Simulation summary

crystal & space group & theory & result \\
\hline
rhombohedral double perovskite La$_{2}$MnNiO$_{6}$ & - & PET-OMat-S (machine-learned potential) & mean atomic volume 12.0 Å3/atom \\
Rb$_{2}$In$_{2}$PbSn & P4mm, No. 99 & PBEsol & lowest ω$_{opt}$(Γ) (< 0 if imaginary) 31.14 1/cm \\